{"formula": "surface obtained by adding 3.6 Br atoms per nm² to bare Mo(110)", "case": "recoil ejection of MoBr from the surface, outward-normal kick to the whole MoBr group incl. shared ligands, 10 Mo-Mo and 2 Br-Mo bonds to the surface, Mo 2.07 Å below the highest atom, 0.84 nm² cell, 0 K, single trajectory at 9.744 eV recoil", "xc": "r2SCAN molecular dynamics", "magnetic moment enclosed by the atom-centred spheres of the MoBr at a simulation time of 169.7 fs [μ_B]": 3.90, "magnetic moment enclosed by the atom-centred spheres of the MoBr at a simulation time of 229.36 fs [μ_B]": 4.04, "magnetic moment enclosed by the atom-centred spheres of the MoBr at a simulation time of 313.36 fs [μ_B]": 4.05}